DFT results

Crystal & Symmetry & Method & Formation enthalpy [eV per atom] \\
\hline
ThSbAs & P4/nmm, tetragonal & r2SCAN+rVV10 & -1.2 \\